Formula, Case, Theory, Remark, Result
a free-standing (001) film of 6 cation layers cut from tetragonal (P42/nmc) ZrO2, "indexed on a 3.6 × 3.6 × 5.2 Å cell, with 4 H2O taken up on each face per 26 Å² cell", r2SCAN+rVV10, not checked against measurements; it may have no barrier to the lower form; some molecules are loosely bound and turn easily; sensitive to the arrangement of H; only metastable, "magnitude of the difference between its faces' vacuum levels 0.02 eV; change in ionisation energy from the bare film (from the bulk band edge, mean of both faces) -0.59 eV"
amorphous indium gallium zinc oxide with an atomic ratio of In:Ga:Zn = 1:3:2, "Ga atom (bonded to 4 O; 3.46 Å from the defect) at an O vacancy (charge 0; the missing O was bonded to 3 Ga; nearest metals Ga at 1.4 Å, Ga at 1.7 Å, Ga at 2.1 Å, Ga at 3.5 Å and Ga at 3.5 Å)", HSE06 on r2SCAN geometries, such values missed their lab check; a learned potential made the glass, quadrupole coupling C_Q of ⁷¹Ga -15.5 MHz